Calculated properties

When Co_6/CH$_3$–Si(111) (one CH$_3$ on each top-layer Si atom) (lowest-energy structure found, unreacted with the surface) is calculated with r²SCAN+rVV10 (remark: this method missed its lab check; may include a change of the surface itself; an atom lies within the surface; the lowest form lies wholly beneath the top layer; a larger cell may hold a lower, longer shape; the reference is hcp Co, though this method puts fcc lower), the energy per atom relative to the bulk metal is 0.73 eV. We ran r²SCAN+rVV10 on an adsorbed magnesium cluster of 6 atoms on clean monoclinic HfO$_2$($\bar{1}$11) (lowest-energy structure found, unreacted with the surface) (remark: this method missed its lab check; a larger cell may hold a lower, longer shape) and found that its energy per atom relative to the bulk metal is 0.52 eV, its binding energy per atom relative to free atoms (positive = bound) is 1.30 eV, its binding energy relative to separate adsorbed clusters of 4 and 2 atoms (positive if bound) is 0.64 eV and its binding energy relative to separate adsorbed clusters of 3 and 3 atoms (positive if bound) is 0.24 eV. We ran rev-vdW-DF2 on the Ti_6 cluster on α-cristobalite SiO$_2$(101) (2.4 OSiMe3/nm², 2.4 OH/nm²) (lowest-energy structure found, unreacted with the surface) (remark: the same calculation in r2SCAN+rVV10 missed its lab check; may include a change of the surface itself; an atom lies within the surface; a much lower form may have been missed; rests on an intact structure that is metastable against reacting with the surface; the flat form may be barely stable, or a saddle; the heaped form may be barely stable, or a saddle; the flat form isn't level) and found that its energy per atom relative to the bulk metal is 2.23 eV and its binding energy per atom relative to free atoms (positive = bound) is 3.16 eV. We ran r²SCAN+rVV10 on a supported 2-atom Co cluster on adsorbate-free C54-TiSi$_2$(001) (lowest-energy configuration found, surface reaction allowed) (remark: this method missed its lab check; may include a change of the surface itself; it reacts with the surface, and a lower structure may well be missing; the thin slab distorts; the surface is metastable, as it has a lower form; the reference is hcp Co, though this method puts fcc lower) and found that its energy per atom relative to the bulk metal is -0.43 eV. When a 5-atom Pd cluster on bare β-Si3N4(0001) (lowest form found, unreacted with the surface) is calculated with r²SCAN+rVV10 (remark: this method missed its lab check; this method wrongly makes the bulk metal magnetic; the surface is metastable, as it has a lower form), the energy per atom relative to the bulk metal is 0.18 eV. We ran DFT-PBEsol on a 2-atom W cluster on bare Si$_{0.5}$Ge$_{0.5}$(100), with buckled dimers (p(2×2)) (lowest-energy configuration found, surface reaction allowed) (remark: the same calculation in r2SCAN+rVV10 missed its lab check; it reacts with the surface, and a lower structure may well be missing) and found that its energy per atom relative to the bulk metal is 2.05 eV and its binding energy per atom relative to free atoms (positive = bound) is 7.09 eV. When a 6-atom Pd cluster on Ti(0001) (lowest form found, unreacted with the surface) is calculated with r²SCAN+rVV10 (remark: this method missed its lab check; the slab's magnetism may be an artefact; this method wrongly makes the bulk metal magnetic), the energy per atom relative to the bulk metal is -0.83 eV. When the Nb_n cluster (n = 6) adsorbed on a 1T-phase PtSe$_2$ monolayer (lowest-energy structure found, unreacted with the surface) is calculated with r²SCAN+rVV10 (remark: this method missed its lab check; a much lower form may have been missed; a larger cell may hold a lower, longer shape; rests on an intact structure that is metastable against reacting with the surface; the flat form isn't level), the energy per atom relative to the bulk metal is 2.04 eV, the binding energy per atom relative to free atoms (positive = bound) is 4.72 eV and the binding energy relative to separate adsorbed clusters of 3 and 3 atoms (positive if bound) is 2.34 eV. We ran rev-vdW-DF2 on Co_6 cluster on monolayer MoTe$_2$ (lowest-energy structure found, unreacted with the surface) (remark: the same calculation in r2SCAN+rVV10 missed its lab check; an atom lies within the surface; a larger cell may hold a lower, longer shape; rests on an intact structure that is metastable against reacting with the surface) and found that its energy per atom relative to the bulk metal is 1.86 eV and its binding energy per atom relative to free atoms (positive = bound) is 3.31 eV. When a 5-atom Ti cluster on bare GaN(10-10) (lowest form found, unreacted with the surface) is calculated with rev-vdW-DF2 (remark: the same calculation in r2SCAN+rVV10 missed its lab check; rests on an intact structure that is metastable against reacting with the surface), the energy per atom relative to the bulk metal is 0.61 eV and the binding energy per atom relative to free atoms (positive = bound) is 4.78 eV. When a 3-atom Pd cluster on bare CoSi2(111), ending in a Si-Co-Si trilayer (lowest form found, unreacted with the surface) is calculated with RPBE (remark: the same calculation in r2SCAN+rVV10 missed its lab check; this method wrongly makes the bulk metal magnetic), the energy per atom relative to the bulk metal is -0.55 eV.